Calculated properties

formula  space group  case  method  hole deformation potential [eV]
monoclinic Sn₄ZnNa₂Ge  Cc  temperature: 600, bands: hse06, carriers: holes, doping: 19  strained cells' levels (r2SCAN, without spin-orbit coupling)  0.9
Cu2AuVSe4  P31  temperature: 600, bands: hse06, carriers: holes, doping: 19  strained cells' levels (r2SCAN, without spin-orbit coupling)  0.8
hexagonal Mo₃HgS₆  P6₃22  temperature: 900, bands: hse06, carriers: holes, doping: 19  strained cells' levels (r2SCAN, without spin-orbit coupling)  3.6
orthorhombic CdMgSb₂  P2₁2₁2₁  temperature: 900, bands: hse06, carriers: holes, doping: 19  strained cells' levels (r2SCAN, without spin-orbit coupling)  1.4
cubic HfRu₂Si  Fm-3m  temperature: 900, bands: hse06, carriers: holes, doping: 19  strained cells' levels (r2SCAN, without spin-orbit coupling)  3.1
Sc3Cu3Sb4  I-43d  temperature: 300, bands: hse06, carriers: holes, doping: 19  strained cells' levels (r2SCAN, without spin-orbit coupling)  1.2
Cu3HgZn2GaSiTe8  P2  -  strained cells' levels (r2SCAN, without spin-orbit coupling)  2.2
orthorhombic InY₃Se₆  Cmc2₁  -  strained cells' levels (r2SCAN, without spin-orbit coupling)  2.6
Ag2GeTe3  Cmc21  temperature: 600, bands: hse06, carriers: holes, doping: 19  strained cells' levels (r2SCAN, without spin-orbit coupling)  3.0
tetragonal GaZn₂AgTe₄  I-42m  temperature: 600, bands: hse06, carriers: holes, doping: 19  strained cells' levels (r2SCAN, without spin-orbit coupling)  2.2
Au2InGaTe4  Pccm  -  strained cells' levels (r2SCAN, without spin-orbit coupling)  2.1
monoclinic Sn₂Zn₂As₃P  C2  -  strained cells' levels (r2SCAN, without spin-orbit coupling)  1.9
half-Heusler CoNbGe  -  temperature: 300, bands: hse06, carriers: holes, doping: 19  strained cells' levels (r2SCAN, without spin-orbit coupling)  1.4
CsPbSb  P3m1  temperature: 600, bands: hse06, carriers: holes, doping: 19  strained cells' levels (r2SCAN, without spin-orbit coupling)  0.4
AgScSe2  R-3m  temperature: 300, bands: hse06, carriers: holes, doping: 19  strained cells' levels (r2SCAN, without spin-orbit coupling)  2.2
orthorhombic Al₂Ba₃Sb₄  Pnnm  temperature: 900, bands: hse06, carriers: holes, doping: 19  strained cells' levels (r2SCAN, without spin-orbit coupling)  2.6
BePo  P63mc  temperature: 300, bands: hse06, carriers: holes, doping: 19  strained cells' levels (r2SCAN, without spin-orbit coupling)  2.3
orthorhombic Cd₂HgSeS₂  Cmc2₁  -  strained cells' levels (r2SCAN, without spin-orbit coupling)  2.2
orthorhombic CuCsO  Cmcm  temperature: 600, bands: hse06, carriers: holes, doping: 19  strained cells' levels (r2SCAN, without spin-orbit coupling)  2.2
tetragonal CuAgBaSiTe₄  I-4  temperature: 600, bands: hse06, carriers: holes, doping: 19  strained cells' levels (r2SCAN, without spin-orbit coupling)  1.3
monoclinic Ga₂SrP₂  P2/m  temperature: 900, bands: hse06, carriers: holes, doping: 19  strained cells' levels (r2SCAN, without spin-orbit coupling)  1.8
alpha-AgMgSb  -  temperature: 900, bands: hse06, carriers: holes, doping: 19  strained cells' levels (r2SCAN, without spin-orbit coupling)  1.2
rhombohedral CdMgSe₄  R-3  temperature: 600, bands: hse06, carriers: holes, doping: 19  strained cells' levels (r2SCAN, without spin-orbit coupling)  1.0
Mg13HgSi7  R3  temperature: 300, bands: hse06, carriers: holes, doping: 19  strained cells' levels (r2SCAN, without spin-orbit coupling)  2.8
tetragonal GaZnHgCuTe₄  I-4  temperature: 600, bands: hse06, carriers: holes, doping: 19  strained cells' levels (r2SCAN, without spin-orbit coupling)  2.2